When the gas-phase reaction InCl2(NiPr2) → InHCl2 + iPrN=CMe2 is calculated with transition-state theory on ωB97M(2)//PBE0-D3(BJ) (remark: not checked against measurements), the lg(k∞/s⁻¹) at T = 200 °C is -2.8, the lg(k∞/s⁻¹) at T = 300 °C is 0.0 and the lg(k∞/s⁻¹) at T = 400 °C is 1.9.

When the reaction Si-CH3 + CH3OH → Si-OCH3 + CH4 of one molecule with one Si-CH3 bond in amorphous SiCN:H dielectric whose H atomic fraction is 39% (represented by Si₃₆N₂₂C₂₈H₅₄) (one typical bond, r = 1.87 Å, θ(Si–C–X) = 111°/111°/112°, nearest neighbors of attacked Si: 1 N and 3 C, of leaving C: 3 H and 1 Si) is calculated with r2SCAN+rVV10 (remark: barely checked against measurements; the glass is a bond-switching model; probably about 0.2 eV too low, to judge by coupled cluster on molecules), the saddle-point energy (isolated molecule + pristine glass taken as zero) is 1.78 eV and the energy barrier relative to the most stable pre-reaction complex at the bond is 2.40 eV.

When a C atom (in C2H6Al; bonded to 3 H and Al; one of 2 alike) of the adsorbed product of the step O-H* + AlMe3 → O-AlMe2* + CH4 on hydroxylated α-Al₂O₃(0001) surface with 15.3 bridging OH groups per nm² (at a coverage of 0.73/nm²) is calculated with r2SCAN on r2SCAN+rVV10 geometries (remark: the product may have lower forms), the Bader effective charge of carbon in the ground state is -0.68 e, the q_Bader(C) with the core hole (hole charge included) is -1.33 e, the number of electrons gained by the adsorbate on core-hole formation from Bader analysis, which overestimates the charge transfer is 0.09 and the initial-state C 1s CLS range over like atoms (max − min) is 0.17 eV.

When gaseous NiCl2(AsH3) (name: (arsine)dichloronickel) is calculated with B2GP-PLYP-D3(BJ)//ωB97X-D3(BJ) (remark: not checked against measurements; spin-contaminated), the adiabatic IP is 9.40 eV.

When a shorted capacitor of tetragonal (P4mm) PbZr0.5Ti0.5O3 (001) between RuO2-ended SrRuO3(001) electrodes (17 cation planes thick, ending in PbO, ordered alloy, cubic perovskite SrRuO3 strained to fit the film, abrupt single-domain model, planes counted from the interface that the polarization points away from) is calculated with r2SCAN+rVV10 (remark: not checked against measurements), the avg. cation Bader charge, cation plane no. 1 is 1.44 e, the avg. cation Bader charge, cation plane no. 2 is 2.46 e, the avg. cation Bader charge, cation plane no. 3 is 1.40 e, the avg. cation Bader charge, cation plane no. 4 is 2.46 e, the avg. cation Bader charge, cation plane no. 5 is 1.40 e and the avg. cation Bader charge, cation plane no. 6 is 2.46 e.

We ran r2SCAN on cubic copper [Fm-3m, no. 225] (pure shear stress on the (110) plane in the [1-10] direction) and found that its d_min(Cu–Cu) at peak stress (neighbor pairs of the unstrained lattice) is 2.47 Å and its length of the longest original Cu–Cu bond at the stress maximum is 2.64 Å.

When the reaction Si-H* + Hf(MeCp)2Me(OMe) → Si-Hf(MeCp)2(OMe)* + CH4 (Hf(MeCp)2Me(OMe) = methoxo(methyl)bis(methylcyclopentadienyl)hafnium) on H-terminated Si(100)-(2×1), one H per surface dimer atom (A = 1.18 nm² per cell) is calculated with HSE06-D3(BJ)//r2SCAN+rVV10 (remark: not checked against measurements), the reaction energy to the fully separated products, referenced to the separated reactants is -1.37 eV.

We ran r2SCAN+rVV10 on a surface Ir atom (bonded to 9 Ir, and to Cl and Si of the adsorbate; level with the adsorbate-free surface's top heavy atom) beside reacted SiH2Cl2 (split into Cl2Si (on Ir) and 2 × H (on Ir)) on bare Ir(111) surface (at a coverage of 0.98/nm²) (remark: other products may be lower) and found that its shortest Ir–Ir bond is 2.68 Å, its max. Ir-Ir bond distance is 2.80 Å, its r(Ir_surf–Cl_ads) is 2.65 Å and its r(Ir_surf–Si_ads) is 2.91 Å.

We ran PBEsol ΔSCF on r2SCAN+rVV10 geometries on an F atom (in F2S, which has no bond to the surface; bonded to S; one of 2 alike) of reacted SF6 (split into F2S (with no bond to the surface) and 4 × F (on Ti)) on bare (100) face of TiN (at a coverage of 0.86/nm²) (remark: not checked against measurements; other products may be lower; a charge-transfer final state, so the main line may lie higher) and found that its F 1s binding energy shift relative to F bonded to S in gas-phase SF₆ (work function of the adsorbate-free surface added) is -5.86 eV.

We ran scalar-relativistic Hartree-Fock on a neutral Ga atom interacting with a neutral Y atom in vacuum (lowest state found, E(AB) − E(A) − E(B)) (remark: not checked against measurements) and found that its two-body interaction energy at 1.3 Å separation is 44.28 eV, its two-body interaction energy at 1.4 Å separation is 30.56 eV, its two-body interaction energy at 1.5 Å separation is 21.36 eV, its two-body interaction energy at 1.6 Å separation is 15.09 eV, its two-body interaction energy at 1.8 Å separation is 7.496 eV and its two-body interaction energy at 2 Å separation is 3.485 eV.

When MoCl5 adsorbed on a full inhibitor layer of diethyl disulfide (bound by Et2S2 → 2 C2H5S*; 2.6 per nm²), less one molecule per cell, on pristine Mo(110) (A = 1.54 nm² per cell) is calculated with transition-state theory on rev-vdW-DF2//r2SCAN+rVV10 (remark: not checked against measurements; the inhibitors move aside, over an unknown barrier; with estimated vibrations), the k_B T² d ln k_des/dT for molecular desorption at 400 °C is 6.00 eV, the lg(k_des/s⁻¹), molecular desorption, T = 250 °C is -39.8, the lg(k_des/s⁻¹), molecular desorption, T = 400 °C is -26.9 and the lg(k_des/s⁻¹), molecular desorption, T = 550 °C is -18.7.

When one HCl molecule in P-doped amorphous SiO2 (PSG) with eight Si atoms for every P atom (simulation cell Si₃₂P₄O₇₄) is calculated with transition-state theory on r2SCAN on r2SCAN+rVV10 geometries (remark: not checked against measurements; the glass is a bond-switching model; for the intact gas, which may also react with the glass; uncertain by an order of magnitude or more; a real film may be far more permeable; in some cells a lower path may be missing), the log10 of the permeability coefficient in mol/(m·s·Pa) at infinite dilution and 200 °C, median over 5 simulation cells is -30.4, the log10 of the permeability coefficient in mol/(m·s·Pa) at infinite dilution and 400 °C, median over 5 simulation cells is -25.7 and the log10 of the permeability coefficient in mol/(m·s·Pa) at infinite dilution and 900 °C, median over 5 simulation cells is -21.0.

We ran LDA on antipolar orthorhombic (Pbca) Hf0.5Zr0.5O2 with Ca on 3.12% of the cation sites and compensating vacancies on 1.56% of the O sites (clamped to the polar phase's (111) plane at +1% biaxial strain, in its own lowest orientation, one quasi-random Zr16Hf15CaO63 cell) (remark: not checked against measurements) and found that its energy difference from the polar Pca2_1 film, E − E_film(Pca2_1) is -8.5 meV per formula unit.

When a surface Si atom (bonded to O and 2 C, and to F of the adsorbate; 1.5 Å below the adsorbate-free surface's top heavy atom) beside reacted F2 (split into F (on Si) and CH3F (with CH3 from the slab, with no bond to the surface)) on TMS-functionalized α-cristobalite SiO₂(101) with 2.4 O-TMS and 2.4 OH per nm² (at a coverage of 0.61/nm²) is calculated with r2SCAN+rVV10 (remark: one of several forms of this termination; other products may be lower), the silicon–oxygen bond length is 1.65 Å, the silicon–carbon bond length is 1.85 Å and the r(Si_surf–F_ads) is 1.60 Å.

When the gas-phase dissociative ionization e⁻ + BH3(py) → BH2(py)⁺ + H + 2 e⁻ (py: pyridine) is calculated with B2GP-PLYP-D3(BJ)//ωB97X-D3(BJ) (remark: not checked against measurements), the thermodynamic threshold energy at 0 K is 8.88 eV.

We ran r2SCAN with semicore states on an O atom (bonded to 4 Ga at 1.93 to 2.10 Å) in Ga₂O₃ (amorphous) (pristine structure from quench run 3) (remark: such values missed their lab check; a learned potential made the glass) and found that its ¹⁷O quadrupole coupling C_Q (eQV_zz/h) is 3.40 MHz.

When H2O adsorbed on a full inhibitor layer of hexafluoroacetylacetone (enol) (bound by Hhfac + NH2* → C5HO2F6* + NH3; 1.7 per nm²) on amorphous Si3N4 with 4.3 NH2 and 4.3 NH per nm² (1.16 nm² cell) is calculated with optB88-vdW//r2SCAN+rVV10 (remark: r2SCAN+rVV10 missed its lab check on layers' densities and losses; one patch of a glass that a learned potential made; the slab has a lower form), the energy change on adsorption of the intact molecule (negative if bound) is -0.34 eV.

We ran r2SCAN on monoclinic yttrium aluminum silicide (Y₂Al₃Si₂) [C2/m, no. 12] (r²SCAN geometry, b < c < a setting) and found that its ⟨v_F⟩ is 7.41 ×10⁵ m/s.

We ran r2SCAN+rVV10//rev-vdW-DF2 on the cleavage of Al(C₂H₅)₃* into Al(C₂H₅)₂* and C₂H₅* on the aluminum-terminated (001) face of theta-CuAl₂ already bearing 6.2 adsorbed C₂H₅ per square nanometer (in-plane cell area 1.46 nm²) (remark: the same calculation in rev-vdW-DF2 missed its lab check on clean surfaces' barriers; the surface itself rearranges; the layer rearranges into a higher form than its reference, and a lower one may exist) and found that its activation energy from the adsorbed reactant is 1.75 eV and its E_TS relative to the gas-phase reactant is 1.10 eV.

When the gas-phase dissociative ionization e⁻ + GeMe3F → GeMe3⁺ + F + 2 e⁻ is calculated with r2SCAN-D4//ωB97X-D3(BJ) (remark: not checked against measurements), the thermodynamic threshold energy at 0 K is 12.06 eV.

We ran ωB97M-V/C-PCM//B3LYP-D4 on the solution-phase reaction NH₂OH + SiH(SiH₃)₃ → SiH(ONH₂)(SiH₃)₂ + SiH₄ (solvent: water) (1 M in pure H2O, no dissociation, no explicit solvent waters) (remark: checked against only a few measurements) and found that its free energy of reaction ΔG_r (T = 25 °C) is -54.7 kJ mol⁻¹.

We ran r2SCAN+rVV10 on layered hexagonal (held flat) GaN with Y on 16.7% of the cation sites (clamped to the wurtzite phase's (0001) plane at -2% biaxial strain, one quasi-random Ga40Y8N48 cell) and found that its CN_eff(Ga) is 3.2, its average bond length of Ga is 1.854 Å, its CN_eff(Y) is 4.2, its average bond length of Y is 2.206 Å, its CN_eff(N) is 2.9 and its average bond length of N is 1.872 Å.

When cubic lutetium tin carbide (Lu₃SnC) [Pm-3m, no. 221] (geometry optimized at the r²SCAN level) is calculated with LAK, the ρ₀ × λ, isotropic constant electron mean free path is 21.2 ×10⁻¹⁶ Ω m².

We ran r2SCAN on an interstitial boron atom (Bᵢ) in rock-salt tantalum(IV) carbide (most stable configuration on the diffusion path) (remark: a rival form or path lies close; not checked against measurements) and found that its lowest eigenvalue of the elastic dipole tensor (positive for lattice expansion) is 10.6 eV, its P_2, elastic dipole tensor eigenvalue with P_1 ≤ P_2 ≤ P_3 (positive for expansion) is 10.6 eV and its largest principal value of the elastic dipole tensor (positive for lattice expansion) is 26.5 eV.

We ran B2GP-PLYP-D3(BJ)//ωB97X-D3(BJ) on the electron-induced dipolar dissociation of gaseous CBr₂ into Br⁻ and CBr⁺ (remark: not checked against measurements) and found that its thermodynamic threshold energy at 0 K is 8.11 eV.

When the aqueous cleavage of the Si-O bond of SiH-O at a corner of the cage Si4O6, whose other corners bear H (a cluster model of hydrogen silsesquioxane) by water (helped by H3PO4) (extra explicit waters: 3, etchant: 1 M, mechanism: associative) is calculated with B3LYP-D4/C-PCM (remark: this method missed its lab check; a lower path may exist), the ΔG(lower → upper point) at T = 25 °C using the barrier-determining pair from ωB97M-V is 48.9 kJ mol⁻¹.

When the dissociation step AlH(N(CH₃)₂)(ad) → AlH(ad) + N(CH₃)₂(ad) on the Al-terminated Al₃Ti(110) slab is calculated with rev-vdW-DF2 (remark: this method puts whole depositions too far uphill), the energy change of the surface reaction, each species adsorbed on its own is 0.28 eV.

We ran r2SCAN ΔSCF on a Ga atom (with a share of the trapped electrons; neighbours O at 1.91, 1.92 and 1.95 Å; nearest metal Zn at 2.37 Å; 2.94 Å from the defect) at interstitial H (charge -1; as a hydroxyl; nearest metals Ga at 2.3 Å, Zn at 2.5 Å, Ga at 2.8 Å, Zn at 2.8 Å and Ga at 2.9 Å) in amorphous oxide with a metal composition of In:Ga:Zn = 1:3:2 (remark: not checked against measurements; a learned potential made the glass; metals trap two of the electrons, and in HSE06 such forms are almost never as stable as charge +1; without the cell's charged background, about 0.2 eV higher per unit of positive charge) and found that its Ga 2p BE shift vs. mean Ga BE of the defect-free film is -0.82 eV.

When tetragonal (P42/nmc) HfO2 with Si on 9.38% of the cation sites (stress-free, one quasi-random Hf29Si3O64 cell) is calculated with r2SCAN+rVV10 (remark: the tetragonal cell is distorted, and is tetragonal only on average), the density ρ is 9.949 g/cm³ and the effective frequency of the polar lattice vibrations is 246 cm⁻¹.

When the third transition state in the aqueous cleavage of the Si-O bond of Si(OH)3-OSi(OH)3 (a cluster model of SiO2) by HF with H3O⁺ (3 further explicit waters, etchant at 1 mol/L, its parts already together, associative path; at this point: H transfer) is calculated with ωB97M-V/SMD//B3LYP-D4, the WBI of the Si–O bond to the leaving group is 0.40, the IAO net charge q(Si) of the central atom is 1.93 e and the leaving-oxygen IAO charge is -0.92 e.

We ran PBEsol on L12 NbZn₃ (remark: not checked against measurements) and found that its ballistic conductance per unit area across the (001) plane is 0.501 ×10¹⁵ S/m², its ballistic conductance per unit area across the (110) plane is 0.516 ×10¹⁵ S/m², its ballistic conductance per unit area across the (111) plane is 0.491 ×10¹⁵ S/m² and its direction-averaged specific Sharvin conductance is 0.511 ×10¹⁵ S/m².

We ran r2SCAN+rVV10 with HSE06 band edges + a hydrogenic model with r2SCAN's band mass on a substitutional germanium atom (GeTe) in tellurium-I (at the chemical-potential limit giving the lowest formation energy, Δμ(Ge) = -0.13 eV, Δμ(Te) = 0 eV (elemental references)) (remark: an unsure finite-size correction; not checked against measurements) and found that its formation energy at the VBM for charge state -1 is 1.37 eV.